[rigid-ion Morse (force field)] Zn3MgO4 (No. 160), +2% uniaxial strain along [1-100]: cell volume per atom = 11.8 Å³/atom
[DFT (PBEsol)] Al2NP (No. 115), +2.4% biaxial strain in the (110) plane: E_strained − E_unstrained = 9.542 meV/atom, half-trace of the in-plane stress tensor (compression negative) = 4.225 GPa
[HSEsol] CrLiS2 (No. 164) (remark: not the ground state): theoretical band gap Eg = 2.32 eV
[MACE-MPA-0 (machine-learned potential)] Pd3Co11 (No. 156), -1.2% biaxial strain in the (0001) plane: E_strained − E_unstrained = 4.729 meV/atom, half-trace of the in-plane stress tensor (compression negative) = -5.407 GPa
[rVV10] GeSe, two-dimensional (2D) nanosheet, on the lattice of GeS (remark: doubtful: it relaxed to a cell whose proportions differ from the given one's by over 8%): conduction-band effective mass = 0.19 m_e
[DFT (PBE)] MoZrCN (P4/mmm), on the lattice of HfZrCN: density of electronic states g(E) within roughly 0.2 eV on either side of the Fermi level = 0.554 states/eV per atom, mean carrier speed at the Fermi energy = 5.274 10⁵ m/s
[MEAM (force field)] Cu3Ni (No. 166), -0.5% biaxial strain in the (0001) plane: cell volume per atom = 11.5 Å³/atom
[r2SCAN meta-GGA] SnCdGe2O7 (No. 5), -2.4% biaxial strain in the (001) plane: conduction-band effective mass = 0.27 m_e